Calculated properties

Compound	Space group	Case	Functional	Remark	Result
Ni-Cu-Sn compound NiCu2Sn4	No. 166	-4.5% biaxial strain in the (0001) plane, other dimensions held	DFT-r2SCAN	-	mean distance to the closest neighbouring atom 2.524 Å; shortest Ni–X distance (X in the first shell) 2.469 Å; maximum first-shell bond length around nickel 2.572 Å
La-Pd-Au-In compound La12PdAuIn4	No. 189	-2.25% biaxial strain in the (0001) plane, other dimensions held	DFT-r2SCAN	-	mean distance to the closest neighbouring atom 3.192 Å; shortest In–X distance (X in the first shell) 3.350 Å; maximum first-shell bond length around indium 3.669 Å
ZrNbSiGe	No. 47	+1% biaxial strain in the (100) plane, other dimensions held	DFT-r2SCAN	-	mean distance to the closest neighbouring atom 2.696 Å; shortest Si–X distance (X in the first shell) 2.696 Å; maximum first-shell bond length around silicon 2.696 Å
CoAg4Cu3	P3m1	+1.5% biaxial strain in the (10-10) plane, other dimensions held	DFT-r2SCAN	-	mean distance to the closest neighbouring atom 2.696 Å; shortest Co–X distance (X in the first shell) 2.760 Å; maximum first-shell bond length around cobalt 2.791 Å
AgAlO2	P63/mmc	+4.5% shear strain between [0001] and [11-20]	DFT-HSE06	-	mean distance to the closest neighbouring atom 1.966 Å; shortest O–X distance (X in the first shell) 1.920 Å; maximum first-shell bond length around oxygen 2.103 Å
Mn-Cu compound Mn3Cu	No. 59	on the lattice of Ni3Cu	DFT-PBEsol	doubtful	mean distance to the closest neighbouring atom 2.439 Å; Mn-site bond length averaged over the 12 nearest neighbours 2.466 Å
AgInSeTe	No. 160	+2.4% biaxial strain in the (0001) plane, other dimensions held	DFT-r2SCAN	-	mean distance to the closest neighbouring atom 2.761 Å; shortest Te–X distance (X in the first shell) 2.731 Å; maximum first-shell bond length around tellurium 2.767 Å
Pt3AgCu4	Pmm2	-3% uniaxial strain along [010], other dimensions held	DFT-r2SCAN	-	mean distance to the closest neighbouring atom 2.555 Å; shortest Cu–X distance (X in the first shell) 2.539 Å; maximum first-shell bond length around copper 2.831 Å
La4SiGeBr4	No. 10	+2.4% shear strain between [100] and [010]	HSE06+D3	-	mean distance to the closest neighbouring atom 3.055 Å; shortest La–X distance (X in the first shell) 3.032 Å; maximum first-shell bond length around lanthanum 3.098 Å
Mo-Pd compound MoPd4	No. 87	+3% biaxial strain in the (001) plane, other dimensions held	DFT-r2SCAN	-	mean distance to the closest neighbouring atom 2.758 Å; shortest Pd–X distance (X in the first shell) 2.758 Å; maximum first-shell bond length around palladium 2.965 Å
Mo4AlGeC2	P-6m2	+2.4% biaxial strain in the (10-10) plane, other dimensions held	DFT-r2SCAN	-	mean distance to the closest neighbouring atom 2.290 Å; shortest Mo–X distance (X in the first shell) 2.114 Å; maximum first-shell bond length around molybdenum 2.155 Å
platinum germanide (Pt3Ge)	No. 194	on the lattice of Ni3Ge	DFT-r2SCAN	-	mean distance to the closest neighbouring atom 2.474 Å; Pt-site bond length averaged over the 12 nearest neighbours 2.501 Å